Simulation summary

BEEF-vdW gives tetragonal Ba₂WCuO₆ in I4/mmm (biaxial ε_∥ = +1%, (001) plane) a density of states within about 0.2 eV of the Fermi energy of 0.145 states/eV per atom, a spin polarization around the Fermi energy of -54.37 % and a highest spin magnetic moment among all atomic sites of 0.618 μB.

HSE06 hybrid DFT predicts that monoclinic AlBNP in C2/m (at 10 gigapascals) has a calculated bandgap of 2.0 eV.

r2SCAN meta-GGA gives rhombohedral In₃Ga₅As₈ in R3m (at 4 gigapascals) a cell length a of 4.047 angstrom, a unit cell dimension c of 79.76 angstrom, a ρ of 5.691 g/cm³, an average nearest-neighbor distance of 2.450 angstrom, a d_min(Ga–first shell) of 2.403 angstrom and a longest Ga bond length in the first coordination shell of 2.456 angstrom.

optB88-vdW gives Ba2LuTaO6 in P4/mmm a calculated bandgap of 0.3 eV.

DFT (PBEsol) gives rhombohedral Li₃AgCl₄ in R3m a direction-averaged hole mass m_h (harmonic mean) of 2.152 m0, a shear modulus (VRH average) of 5.88 GPa, a modulus of elasticity (Hill average) of 16.42 GPa, an elastic stiffness c11 of 33.87 GPa and an elastic stiffness c12 of 20.84 GPa.

DFT (PBEsol) predicts that BaSr3O8 in Fmmm has a calculated direct gap E_g,dir of 2.062 eV.

DFT (PBEsol) predicts that trigonal PbZr₅C₃Ge₃ in P3m1 has a density of states within about 0.4 eV of the Fermi energy of 0.539 states/eV per atom.

r2SCAN+D3(BJ) predicts that C10H4I2N4S4 in P21/c (remark: doubtful: it relaxed to a cell whose proportions differ from the given one's by over 8%) has a direction-averaged hole mass m_h (harmonic mean) of 0.871 m0.

MS0 predicts that tetragonal Hf₃Fe in P4/mmm has a magnetization M of 0.2 μB/atom.

DFT (PBEsol) gives tetragonal CdHg₄Se₅ in I4̄ (under biaxial strain of -4.5% in the (001) plane, other dimensions fixed) an elastic strain energy of 44.98 meV atom⁻¹ and a mean in-plane normal stress in the tension-positive convention of -6.060 GPa.

PBEsol+DMFT gives tetragonal HfZrNi₂Si₄ in P4mm (at 6 gigapascals) a calculated bandgap of 0.0 eV.

DFT (PBEsol) predicts that cubic PdIn in Pm3̄m (biaxial ε_∥ = -3%, (111) plane) has a density of states within about 0.2 eV of the Fermi energy of 0.335 states/eV per atom, an average v_F of 10.48 10⁵ m/s, an elastic strain energy of 22.47 meV atom⁻¹ and a mean in-plane normal stress in the tension-positive convention of -6.758 GPa.